Simulation summary

When the (001) surface of ScZr2C3 [I4/mmm] (13.8 Å film) is calculated with PBE, the work function φ is 4.49 eV.
We ran LDA on monoclinic HfTiGeSi3(100) surface [C2, No. 5] (4.3 Å thin film) and found that its work function φ is 4.31 eV.
We ran r2SCAN on the (010) surface of Ir5CoAl6 [Cmmm] (19.1 Å film) (remark: doubtful) and found that its work function φ is 4.99 eV.
We ran PBE+SOC on a (100) film of WMoSi4 (about 8 Å thick ({001} on the underlying tetragonal axes), with As for the outermost Si) and found that its work function φ is 4.75 eV.
When orthorhombic TaNbN2(100) surface [Imm2, No. 44] (8.8 Å thin film) is calculated with PBE, the work function φ is 3.82 eV.
We ran PBE on a (010) film of PtNiGeSi (about 12 Å thick, with Pd for the outermost Pt) and found that its work function φ is 4.29 eV.
When the (010) surface of ScTiN2 [Pmmn] (4.4 Å film) is calculated with PBE, the work function φ is 2.26 eV.
We ran PBE on orthorhombic TaWO4(010) surface [Cmmm, No. 65] (7.1 Å thin film) and found that its work function φ is 5.23 eV.
When the (11-20) surface of AlB2-type NbB2 [P6/mmm] (7.7 Å film) is calculated with PBEsol, the work function φ is 4.72 eV. In the lab, NbB2 (P6/mmm) shows a work function of 3.65 eV (thermionic emission).
We ran PBEsol on rhombohedral AlBNSb(11-20) surface [R3m, No. 160] (10.2 Å thin film) and found that its work function φ is 4.15 eV.
We ran r2SCAN on trigonal W2Ag(11-20) surface [P-3m1, No. 164] (4.6 Å thin film) and found that its work function φ is 4.93 eV.
When a slab cut parallel to the (10-10) plane of TaMo3N4 (≈7 Å thick, N → C substitution at the outermost N sites) is calculated with r2SCAN+D3(BJ)+SOC, the work function φ is 4.77 eV.